DFT results

the gas-phase protolysis Mo(CH2CHCH2)Cp(CO)2 + HCl → MoCpCl(CO)2 + CH3CHCH2 was studied in PBE0-D3(BJ)//ωB97X-D3(BJ) (remark: the same calculation in ωB97M-V missed its lab check on activation energies), where its H(TS) − ΣH(isolated starting reactants) at 298 K for step 1 of 2 on the singlet path equals 71.2 kJ mol⁻¹.
the gas-phase reaction HfCpCl3 + HOSiH2OSiH2OH → Hf(OSiH2OSiH2OH)Cl3 + CpH (path: direct proton transfer from the second OH; second reactant: a molecular model of a pair of neighbouring silanols; surface modeled: silica) was studied in ωB97M-V//ωB97X-D3(BJ) (remark: not checked against measurements), where its H(TS) − ΣH(isolated starting reactants) at 298 K for step 1 of 2 on the singlet path equals 22.3 kJ mol⁻¹.
the gas-phase silylation RhCl(CO)2 + Si2Cl6 → Rh(SiCl3)(CO)2 + SiCl4 was studied in ωB97M-V//ωB97X-D3(BJ) (remark: not checked against measurements), where its H(TS) − ΣH(isolated starting reactants) at 298 K for step 2 of 2 on the singlet path equals -94.7 kJ mol⁻¹.
Within r2SCAN-D4//ωB97X-D3(BJ), the metathesis reaction HfCl4 + SiH2Cl2 → HfHCl3 + SiHCl3 in the gas phase (remark: not checked against measurements; a lower saddle may exist) is found to have a H(TS) − ΣH(isolated starting reactants) at 298 K for step 1 of 2 on the singlet path of 96.0 kJ mol⁻¹.
the gas-phase silylation Rh(acac)(cod) + Si2H6 → Rh(SiH3)(cod) + SiH3OC(CH3)(CHC(CH3)(O)) (acac: acetylacetonate, cod: 1,5-cyclooctadiene) was studied in PW6B95-D3(BJ)//ωB97X-D3(BJ) (remark: not checked against measurements; a far lower saddle may exist), where its H(TS) − ΣH(isolated starting reactants) at 298 K for step 1 of 2 on the singlet path equals 35.9 kJ mol⁻¹.
the gas-phase ligand exchange B(CH3)3 + Zn(C2H5)2 → B(CH2CH3)(CH3)2 + Zn(C2H5)(CH3) was studied in PBE0-D3(BJ)//ωB97X-D3(BJ) (remark: not checked against measurements), where its H(TS) − ΣH(isolated starting reactants) at 298 K for step 1 of 2 on the singlet path equals 10.9 kJ mol⁻¹.
the insertion reaction SiH2(CH3)2 + SiH2 → CH3SiH(CH3)SiH3 in the gas phase was studied in PW6B95-D3(BJ)//ωB97X-D3(BJ) (remark: the same calculation in ωB97M-V missed its lab check on activation energies; a lower saddle may exist), where its H(TS) − ΣH(isolated starting reactants) at 298 K for step 2 of 2 on the singlet path equals -75.5 kJ mol⁻¹.
Within PW6B95-D3(BJ)//ωB97X-D3(BJ), the gas-phase protolysis Pt(MeCp)(CH3)3 + HCOOH → Pt(HCOO)(MeCp)(CH3)2 + CH4 (remark: the same calculation in ωB97M-V missed its lab check on activation energies) is found to have a H(TS) − ΣH(isolated starting reactants) at 298 K for step 2 of 2 on the singlet path of 128.8 kJ mol⁻¹.
the gas-phase ligand exchange MoO2Br2 + BCl3 → MoO2BrCl + BBrCl2 was studied in PW6B95-D3(BJ)//ωB97X-D3(BJ) (remark: not checked against measurements), where its H(TS) − ΣH(isolated starting reactants) at 298 K for step 1 of 2 on the singlet path equals 38.1 kJ mol⁻¹.
the oxidative addition reaction RhCl(PF3)2 + H2 → RhH2Cl(PF3)2 in the gas phase was studied in PW6B95-D3(BJ)//ωB97X-D3(BJ) (remark: the same calculation in ωB97M-V missed its lab check on activation energies), where its H(TS) − ΣH(isolated starting reactants) at 298 K for step 2 of 2 on the singlet path equals -28.2 kJ mol⁻¹.
the gas-phase ligand exchange Ir(EtCp)(chd) + Al(CH3)3 → Ir(CH3)(chd) + Al(EtCp)(CH3)2 (chd: 1,3-cyclohexadiene) was studied in ωB97M-V//ωB97X-D3(BJ) (remark: not checked against measurements), where its H(TS) − ΣH(isolated starting reactants) at 298 K for step 2 of 2 on the singlet path equals 84.0 kJ mol⁻¹.
Within PBE0-D3(BJ)//ωB97X-D3(BJ), the gas-phase addition of HCHO to MoO2Br2 to form Mo(HCOO)(OH)Br2 (remark: not checked against measurements) is found to have a relative enthalpy of the triplet transition state for step 1 of 2 at 298 K (separated reactants = 0) of 211.1 kJ mol⁻¹.
the metathesis reaction VOCl3 + BH3 → VH(O)Cl2 + BH2Cl in the gas phase was studied in r2SCAN-D4//ωB97X-D3(BJ) (remark: not checked against measurements), where its H(TS) − ΣH(isolated starting reactants) at 298 K for step 2 of 2 on the singlet path equals -28.6 kJ mol⁻¹.
Within PW6B95-D3(BJ)//ωB97X-D3(BJ), the gas-phase oxidative addition PtCl2(CO) + H2 → PtH2Cl2(CO) (remark: the same calculation in ωB97M-V missed its lab check on activation energies) is found to have a H(TS) − ΣH(isolated starting reactants) at 298 K for step 2 of 2 on the singlet path of 4.0 kJ mol⁻¹.
Within r2SCAN-D4//ωB97X-D3(BJ), the gas-phase silylation Rh(C2H4)2Cp + SiH4 → Rh(C2H4)2(SiH3) + CpH (remark: not checked against measurements; a lower saddle may exist) is found to have a H(TS) − ΣH(isolated starting reactants) at 298 K for step 2 of 2 on the singlet path of 88.7 kJ mol⁻¹.
Within PBE0-D3(BJ)//ωB97X-D3(BJ), the gas-phase ligand exchange Cu(iPr-amd) + SiH3N(CH3)2 → Cu(N(CH3)2) + SiH3N(C(CH3)(NCH(CH3)2))(CH(CH3)2) (iPr-amd: N,N'-diisopropylacetamidinate) (remark: not checked against measurements) is found to have a H(TS) − ΣH(isolated starting reactants) at 298 K for step 1 of 2 on the singlet path of -74.7 kJ mol⁻¹.
the metathesis reaction BBr3 + BH3 → BHBr2 + BH2Br in the gas phase was studied in r2SCAN-D4//ωB97X-D3(BJ) (remark: not checked against measurements), where its H(TS) − ΣH(isolated starting reactants) at 298 K for step 2 of 2 on the singlet path equals -32.0 kJ mol⁻¹.
the oxidative addition reaction CoCl2 + SiH4 → CoH(SiH3)Cl2 in the gas phase was studied in PW6B95-D3(BJ)//ωB97X-D3(BJ) (remark: the same calculation in ωB97M-V missed its lab check on activation energies; a lower saddle may exist; part of the path wasn't followed, so the barrier may be higher), where its transition-state enthalpy at 298 K (relative to the separated reactants, sextet path) equals 383.1 kJ/mol.
the metathesis reaction Rh(CH2CHCH2)(CO)2 + BH3 → RhH(CO)2 + BH2CH2CHCH2 in the gas phase was studied in PBE0-D3(BJ)//ωB97X-D3(BJ) (remark: not checked against measurements), where its H(TS) − ΣH(isolated starting reactants) at 298 K for step 2 of 2 on the singlet path equals -31.9 kJ mol⁻¹.
the insertion reaction MoOCl3 + SiCl2 → MoO(SiCl3)Cl2 in the gas phase was studied in PBE0-D3(BJ)//ωB97X-D3(BJ) (remark: the same calculation in ωB97M-V missed its lab check on activation energies), where its transition-state enthalpy at 298 K (relative to the separated reactants, doublet path, step 2 of 2) equals -140.9 kJ/mol.
Within r2SCAN-D4//ωB97X-D3(BJ), the oxidative addition reaction Ru(CO)3 + CH3CH2I → Ru(C2H5)I(CO)3 in the gas phase (remark: the same calculation in ωB97M-V missed its lab check on activation energies; a lower saddle may exist; part of the path wasn't followed, so the barrier may be higher; backside and radical paths weren't searched) is found to have an activation enthalpy ΔH‡ at 298 K relative to separated reactants (singlet pathway) of -80.8 kJ mol⁻¹.
Within r2SCAN-D4//ωB97X-D3(BJ), the gas-phase oxidative addition Ru(chd)(CO)2 + HCl → RuH(chd)Cl(CO)2 (chd: 1,3-cyclohexadiene) (remark: the same calculation in ωB97M-V missed its lab check on activation energies; part of the path wasn't followed, so the barrier may be higher; a lower saddle may exist) is found to have a H(TS) − ΣH(isolated starting reactants) at 298 K for step 2 of 2 on the singlet path of -30.9 kJ mol⁻¹.
the metathesis reaction WO2Cl2 + AlH3 → WH(O)2Cl + AlH2Cl in the gas phase was studied in r2SCAN-D4//ωB97X-D3(BJ) (remark: not checked against measurements), where its H(TS) − ΣH(isolated starting reactants) at 298 K for step 2 of 2 on the singlet path equals -84.9 kJ mol⁻¹.
Within PW6B95-D3(BJ)//ωB97X-D3(BJ), the gas-phase ligand exchange Rh(CH2CHCHCH2)Cp + AlCl3 → Rh(CH2CHCHCH2)Cl + AlCpCl2 (remark: not checked against measurements) is found to have a H(TS) − ΣH(isolated starting reactants) at 298 K for step 1 of 2 on the singlet path of -17.1 kJ mol⁻¹.